Crystal & Case & Method & E$_{vac}$ − E$_{VBM}$ [eV] \\
\hline
molybdenum ditelluride & ultrathin sheet, +3% in-plane uniaxial strain perpendicular to the shortest lattice vector & DFT (PBEsol) & 4.94 \\